DFT results

When a neutral tungsten vacancy in NbWS₄ [P-6m2] (24-atom supercell) is calculated with GFN1-xTB (tight binding), the DOS near EF (about ±0.4 eV) is 0.716 states/eV per atom. When the (100) surface of MoP2 [C2/m] (14.9 Å film) is calculated with PBE, the workfunction is 4.60 eV. We ran LDA on a (110)-oriented TiRuNiAl surface [P4mm] (8.6-Å-thick slab) (remark: doubtful: it includes the strain energy of another functional's geometry) and found that its surface energy per unit area is 2.21 J/m^2. When a zirconium substitutional on tantalum in tantalum disilicide [Fddd] (25% Zr substitution) is calculated with PBE, the DOS near EF (about ±0.4 eV) is 0.311 states/eV per atom. When a (11-20)-oriented CdMnTe₂ surface [R3m] (9.2-Å-thick slab) is calculated with vdW-DF2 (remark: not the ground state), the magnetic moment is 1.25 μB/atom. When AlCu [C2/m] is calculated with PBE, the DOS near EF (about ±0.2 eV) is 0.332 states/eV per atom. When In₃GaAlAs₅ [R3m] is calculated with MACE-MPA-0 (machine-learned potential), the C44 is 20.10 GPa, the ν_VRH is 0.317, the calculated Vickers hardness (empirical relation) is 3.477 GPa, the polycrystalline longitudinal elastic wave velocity vl is 4.155 km s⁻¹, the transverse acoustic velocity vT in polycrystalline form is 2.150 km s⁻¹ and the θD^el is 238.3 K. We ran r²SCAN on a two-dimensional crystal of W₃SeS₅ and found that its average nearest-neighbour interatomic distance is 2.423 Å, its thickness between the outermost atoms is 3.280 Å, its lattice parameter a is 5.548 Å, its mean bond length at the S site for 3-fold coordination is 2.410 Å and its mean bond length at the Se site for 3-fold coordination is 2.537 Å. We ran r²SCAN on Li₂HCl [R-3m] and found that its Hill shear modulus is 18.17 GPa, its Young's modulus (Voigt–Reuss–Hill average) is 45.88 GPa, its C11 is 67.19 GPa, its C12 is 26.28 GPa and its C13 is 9.29 GPa. When a slab cut parallel to the (110) plane of muriate of potash (around 11 angstroms thick, outermost potassium swapped out for rubidium) is calculated with r²SCAN, the valence band maximum below the vacuum level is 5.80 eV. When Hf₄TiS₁₀ [P-1] is calculated with PBE+D3(BJ), the lattice parameter a is 3.567 Å, the length of lattice vector b is 5.716 Å and the unit-cell parameter c is 15.52 Å. We ran PBEsol on antimony tritelluride [Immm] and found that its DOS near EF (about ±0.2 eV) is 0.655 states/eV per atom.